Calculated properties

* tetragonal Ti4O5 in #87: r²SCAN current spin polarisation (positive for majority spin) 0.0 %, minimum plasma energy ħω_p over all directions 3.03 eV, plasma frequency maximized over polarization directions 6.85 eV, ρ × λ 11.2 10⁻¹⁶ Ω m², product of bulk resistivity and mean free path along the most favourable axis 5.7 10⁻¹⁶ Ω m², ρλ along the worst axis 22.1 10⁻¹⁶ Ω m²
* triclinic Ba3Sr2Ge3 in #1: r²SCAN current spin polarisation (positive for majority spin) 0.0 %, minimum plasma energy ħω_p over all directions 0.60 eV, plasma frequency maximized over polarization directions 1.83 eV, ρ × λ 69.3 10⁻¹⁶ Ω m², product of bulk resistivity and mean free path along the most favourable axis 47.6 10⁻¹⁶ Ω m², ρλ along the worst axis 310.2 10⁻¹⁶ Ω m²